| Compound | Symmetry | Functional | Calculated energy band gap [eV] |
|---|---|---|---|
| monoclinic ordered MgSn₀.₅Si₀.₅O₃ | Cm | PBE | 2.41 |
| trigonal RuCuNi | P3m1 | PBE | 0.00 |